rhombohedral CuAg₂Co₂ (space group R3m) / EAM (force field) (remark: without LO-TO splitting) / top zone-centre optical mode 249 cm-1
monoclinic CaSrO₄ (space group C2/m) / PBEsol (remark: without LO-TO splitting) / top zone-centre optical mode 923 cm-1
orthorhombic Ru₅VTa₂ (space group Pbam) / PET-OMat-S (machine-learned potential) (remark: without LO-TO splitting) / top zone-centre optical mode 255 cm-1
rhombohedral BiGaTe₂ (space group R3̄m) / PBEsol (remark: without LO-TO splitting) / top zone-centre optical mode 118 cm-1
rhombohedral Sn₂Pd₄YMg (space group R3̄m) / PBEsol (remark: without LO-TO splitting) / top zone-centre optical mode 276 cm-1
tetragonal PtFeTa₄ (space group P4/mcc) / PET-OMat-S (machine-learned potential) (remark: without LO-TO splitting) / top zone-centre optical mode 315 cm-1
Sc3Rh4Cu (space group R-3m) / PET-OMat-S (machine-learned potential) (remark: without LO-TO splitting) / top zone-centre optical mode 260 cm-1
trigonal SnCsSbBr₆ (space group P312) / r2SCAN (remark: without LO-TO splitting) / top zone-centre optical mode 169 cm-1